compound, space group, functional, result
CaPd₄In₂Al, "R3̄m, No. 166", r2SCAN, unscreened plasma energy of free electrons 6.18 eV; least unscreened plasma energy over polarisations 5.09 eV; lowest plasmon 12.09 eV; plasmonic quality −ε1/ε2 at 633 nm 0.88; sunlight absorbed by an opaque piece 30 %; daylight through a 10 nm film 45 %
La₈Bi₄SbTe₃, "R3̄m, No. 166", r2SCAN+rVV10, unscreened plasma energy of free electrons 3.45 eV; lowest plasmon 1.02 eV; width of clear window above plasmon 0.28 eV; sunlight absorbed by an opaque piece 64 %; daylight through a 10 nm film 42 %; width of hyperbolic range 0.00 eV
Sr₂MgPt₄Sb₃, "P4̄m2, No. 115", r2SCAN, unscreened plasma energy of free electrons 4.29 eV; least unscreened plasma energy over polarisations 4.04 eV; lowest plasmon 13.44 eV; plasmonic quality −ε1/ε2 at 633 nm 0.19; sunlight absorbed by an opaque piece 45 %; daylight through a 10 nm film 39 %
NiIr₂Zn₄, "I4/mmm, No. 139", r2SCAN, unscreened plasma energy of free electrons 4.36 eV; least unscreened plasma energy over polarisations 3.48 eV; lowest plasmon 13.51 eV; plasmonic quality −ε1/ε2 at 633 nm 0.36; sunlight absorbed by an opaque piece 39 %; daylight through a 10 nm film 26 %
LaRh5SbP2, P4/mmm, r2SCAN, unscreened plasma energy of free electrons 3.98 eV; least unscreened plasma energy over polarisations 3.17 eV; lowest plasmon 12.50 eV; sunlight absorbed by an opaque piece 44 %; daylight through a 10 nm film 26 %; width of hyperbolic range 0.00 eV
La2RhAl3, R-3m, r2SCAN, unscreened plasma energy of free electrons 3.52 eV; least unscreened plasma energy over polarisations 3.32 eV; lowest plasmon 13.32 eV; plasmonic quality −ε1/ε2 at 633 nm 0.24; sunlight absorbed by an opaque piece 37 %; daylight through a 10 nm film 20 %
La₂CoInGa, "P4/mmm, No. 123", r2SCAN, unscreened plasma energy of free electrons 3.44 eV; least unscreened plasma energy over polarisations 2.82 eV; lowest plasmon 12.12 eV; plasmonic quality −ε1/ε2 at 633 nm 0.11; sunlight absorbed by an opaque piece 39 %; daylight through a 10 nm film 25 %
Hf₂PdPt, "Pmn2₁, No. 31", r2SCAN, unscreened plasma energy of free electrons 3.02 eV; lowest plasmon 14.77 eV; sunlight absorbed by an opaque piece 47 %; daylight through a 10 nm film 27 %; width of hyperbolic range 0.00 eV; mean interband ε2 from 800 to 2500 nm 32
SrAgIn₂, "Cmcm, No. 63", r2SCAN, unscreened plasma energy of free electrons 4.00 eV; least unscreened plasma energy over polarisations 3.57 eV; lowest plasmon 10.90 eV; plasmonic quality −ε1/ε2 at 633 nm 0.14; sunlight absorbed by an opaque piece 38 %; daylight through a 10 nm film 23 %
CuHf₂S₄, "Fd3̄m, No. 227", r2SCAN, unscreened plasma energy of free electrons 3.37 eV; lowest plasmon 1.13 eV; width of clear window above plasmon 0.00 eV; sunlight absorbed by an opaque piece 66 %; daylight through a 10 nm film 41 %; mean interband ε2 from 800 to 2500 nm 2.0
Sc₃Zr₂TaN₆, "C2/m, No. 12", r2SCAN, unscreened plasma energy of free electrons 6.02 eV; least unscreened plasma energy over polarisations 5.35 eV; lowest plasmon 2.62 eV; width of clear window above plasmon 0.04 eV; plasmonic quality −ε1/ε2 at 633 nm 3.5; sunlight absorbed by an opaque piece 27 %
NbRhGa, "P6₃/mmc, No. 194", r2SCAN, unscreened plasma energy of free electrons 5.17 eV; least unscreened plasma energy over polarisations 4.12 eV; lowest plasmon 20.90 eV; plasmonic quality −ε1/ε2 at 633 nm 0.08; sunlight absorbed by an opaque piece 38 %; daylight through a 10 nm film 16 %
Au₄InSnSb₂, "I4/mmm, No. 139", r2SCAN, unscreened plasma energy of free electrons 8.63 eV; least unscreened plasma energy over polarisations 8.15 eV; lowest plasmon 10.13 eV; plasmonic quality −ε1/ε2 at 633 nm 0.93; sunlight absorbed by an opaque piece 16 %; daylight through a 10 nm film 14 %
Ca₂ZnAl₇, "P4̄m2, No. 115", r2SCAN, unscreened plasma energy of free electrons 4.29 eV; least unscreened plasma energy over polarisations 2.14 eV; lowest plasmon 13.36 eV; sunlight absorbed by an opaque piece 39 %; daylight through a 10 nm film 12 %; width of hyperbolic range 0.00 eV
Sr₂Ga₇Si, "P4̄m2, No. 115", r2SCAN, unscreened plasma energy of free electrons 5.30 eV; least unscreened plasma energy over polarisations 1.81 eV; lowest plasmon 13.11 eV; sunlight absorbed by an opaque piece 37 %; daylight through a 10 nm film 17 %; width of hyperbolic range 0.05 eV
Zr3Co2IrGa3, P-62m, r2SCAN, unscreened plasma energy of free electrons 2.74 eV; least unscreened plasma energy over polarisations 2.33 eV; lowest plasmon 17.25 eV; sunlight absorbed by an opaque piece 48 %; daylight through a 10 nm film 16 %; width of hyperbolic range 0.00 eV
Ni₁₂Ge₃Sb, "P4/mmm, No. 123", r2SCAN, unscreened plasma energy of free electrons 2.24 eV; least unscreened plasma energy over polarisations 1.91 eV; lowest plasmon 18.22 eV; plasmonic quality −ε1/ε2 at 633 nm 0.58; sunlight absorbed by an opaque piece 35 %; daylight through a 10 nm film 22 %
Sr2Mg3Ag, R-3m, r2SCAN, unscreened plasma energy of free electrons 4.37 eV; least unscreened plasma energy over polarisations 4.28 eV; lowest plasmon 9.02 eV; plasmonic quality −ε1/ε2 at 633 nm 2.0; sunlight absorbed by an opaque piece 23 %; daylight through a 10 nm film 48 %
Sr₂Ir₄InSb₃, "P4̄m2, No. 115", r2SCAN, unscreened plasma energy of free electrons 3.22 eV; least unscreened plasma energy over polarisations 2.10 eV; lowest plasmon 14.29 eV; plasmonic quality −ε1/ε2 at 633 nm 0.13; sunlight absorbed by an opaque piece 44 %; daylight through a 10 nm film 34 %
VPt₈, "I4/mmm, No. 139", r2SCAN, unscreened plasma energy of free electrons 5.39 eV; least unscreened plasma energy over polarisations 5.30 eV; plasmonic quality −ε1/ε2 at 633 nm 0.85; sunlight absorbed by an opaque piece 24 %; daylight through a 10 nm film 12 %; width of hyperbolic range 0.00 eV
Ti₃TaAl₂C₂, "P3m1, No. 156", r2SCAN, unscreened plasma energy of free electrons 3.25 eV; least unscreened plasma energy over polarisations 2.14 eV; lowest plasmon 17.34 eV; sunlight absorbed by an opaque piece 49 %; daylight through a 10 nm film 31 %; width of hyperbolic range 0.00 eV
Y8SiAs3Te4, R-3m, r2SCAN+rVV10, unscreened plasma energy of free electrons 3.84 eV; least unscreened plasma energy over polarisations 3.15 eV; lowest plasmon 1.23 eV; width of clear window above plasmon 0.00 eV; sunlight absorbed by an opaque piece 63 %; daylight through a 10 nm film 51 %
BaAc₂Mn₂O₇, "I4/mmm, No. 139", r2SCAN+U, unscreened plasma energy of free electrons 2.16 eV; least unscreened plasma energy over polarisations 0.22 eV; lowest plasmon 12.99 eV; sunlight absorbed by an opaque piece 76 %; daylight through a 10 nm film 83 %; width of hyperbolic range 0.55 eV
GaSnSe, "R3̄m, No. 166", r2SCAN+rVV10, unscreened plasma energy of free electrons 2.20 eV; least unscreened plasma energy over polarisations 1.21 eV; lowest plasmon 14.71 eV; sunlight absorbed by an opaque piece 68 %; daylight through a 10 nm film 48 %; width of hyperbolic range 0.19 eV